## Ni₄InSb₁₂ (Im3̄, no. 204)
r2SCAN meta-GGA results
density ρ: 7.58 g/cm³
E_compound − E_competing phases: 63 meV/atom
E_coh: 3.12 eV atom⁻¹
total density of states (TDOS) at EF: 0.54 per eV per atom

## CaCu₂Se₂ (P3̄m1, no. 164)
r2SCAN meta-GGA results
net spin moment: 0.00 μB/atom

## ZrFe5Si3 (P63/m), no spin
r2SCAN meta-GGA results
density ρ: 6.94 g/cm³
E_coh: 4.92 eV atom⁻¹
total density of states (TDOS) at EF: 0.991 per eV per atom

## SrAg₂Ge₂ (I4/mmm, no. 139)
r2SCAN meta-GGA results
net spin moment: 0.00 μB/atom

## Ba(N3)Cl (P21/m)
HSE06 hybrid DFT results
calculated Eg (direct): 5.54 eV

## Sb (I-43m)
diffusion Monte Carlo on cohesion (with LDA's fixed nodes) results
DMC cohesive energy: 2.34 eV atom⁻¹
measured: Sb (R-3m): cohesive energy = 262.3 kJ/mol (sublimation enthalpy at 298 K)

## ScNi₅(213̄1) surface (P6/mmm, no. 191)
r2SCAN meta-GGA results
surface formation energy: 2.23 J/m²

## MnPd₃Cu₄ (Immm, no. 71)
r2SCAN meta-GGA results
formation energy from the elements: -0.22 eV atom⁻¹

## HoFeAl₅ (P4/mmm, no. 123)
r2SCAN meta-GGA results
formation energy from the elements: -0.37 eV atom⁻¹

## LiGe₂N₃ (Cmc2₁, no. 36)
AFQMC on cohesion (against r²SCAN) results
change in cohesive energy on going from DFT to auxiliary-field QMC: 0.11 eV atom⁻¹

## Cu3Au-type MnNi₃(110) surface
r2SCAN meta-GGA results
surface formation energy: 2.45 J/m²

## Rb₂BaCl₆ (P1̄, no. 2)
r²SCAN+rVV10 results
bulk modulus K: 20 GPa

## La₃Sb₂S (P3̄m1, no. 164)
r2SCAN meta-GGA results
density ρ: 6.01 g/cm³
E_compound − E_competing phases: 32 meV/atom
E_coh: 5.11 eV atom⁻¹
total density of states (TDOS) at EF: 0.36 per eV per atom

## YAl₃O₆ (C2/c, no. 15)
r2SCAN meta-GGA results
atomic volume: 10.7 Å³ per atom

## Li3Al(BO3)2 (P-1)
HSE06 hybrid DFT results
calculated Eg (direct): 7.12 eV

## LiMoS₂ (P1̄, no. 2)
r²SCAN+rVV10 results
calculated band gap: 1.16 eV